formula  space group  method  magnetic moment per atom [Bohr magnetons per atom]
Hg4Ge23  Pm-3n, No. 223  r2SCAN+rVV10  0.0
Pd4Al3Ge  Im-3m, No. 229  r2SCAN meta-GGA  0.0